Calculated properties

Q: What does HISS give for ZnScSe2 in R-3m, No. 166 (using the MgScSe2 cell parameters)?
A: The lowest optical phonon at the zone centre (negative if imaginary) is 71.15 cm⁻¹.

Task: estimate the r2SCAN meta-GGA result for GeSe2 in I-42d, No. 122 (+3% (110) biaxial strain).
Answer: lowest optical phonon at the zone centre (negative if imaginary) 52.64 cm⁻¹, mean electronic relative permittivity 6.411 and long-wavelength refractive index (mean over directions) 2.532
In the lab, unstrained GeSe2 (phase not stated) shows a refractive index of 3.32 (at 589 nm, greatest principal value).

Q: What does SevenNet-0 (machine-learned potential) give for FeNi2Se4 in C2/m, No. 12?
A: The lowest optical phonon at the zone centre (negative if imaginary) is 57.98 cm⁻¹.

Task: estimate the r2SCAN meta-GGA result for NbTiMn4 in F-43m, No. 216 (remark: doubtful).
Answer: lowest optical phonon at the zone centre (negative if imaginary) 168.2 cm⁻¹

Task: estimate the WC result for Sr2CaInC in P4/mmm, No. 123.
Answer: lowest optical phonon at the zone centre (negative if imaginary) 55.21 cm⁻¹

Task: estimate the r2SCAN+D3(BJ) result for Cu2VTeS3 in Cm, No. 8 (+0.75% (001) biaxial strain).
Answer: lowest optical phonon at the zone centre (negative if imaginary) 77.87 cm⁻¹

Q: What does DFT (PBEsol) give for Sc4AsSb2Bi in P2/m, No. 10 (-3.6% (001) biaxial strain)?
A: The lowest optical phonon at the zone centre (negative if imaginary) is 59.43 cm⁻¹.

Task: estimate the r2SCAN meta-GGA result for ordered Ge0.5Si3.5C in R3m, No. 160 (-2% (0001) biaxial strain).
Answer: lowest optical phonon at the zone centre (negative if imaginary) 83.54 cm⁻¹

Task: estimate the DFT (PBEsol) result for D022 TaAl3 in I4/mmm, No. 139.
Answer: lowest optical phonon at the zone centre (negative if imaginary) 162.8 cm⁻¹

Q: What does PET-MAD-S 1.6 (machine-learned potential) give for YCu2Si in P63/mmc, No. 194?
A: The lowest optical phonon at the zone centre (negative if imaginary) is 112.8 cm⁻¹.

Task: estimate the HSE12s result for MgLaCu2 in Fm-3m, No. 225.
Answer: lowest optical phonon at the zone centre (negative if imaginary) 61.40 cm⁻¹

Q: What does MACE-MPA-0 (machine-learned potential) give for Sc6InGa2S3 in C2/m?
A: The lowest optical phonon at the zone centre (negative if imaginary) is 75.85 cm⁻¹.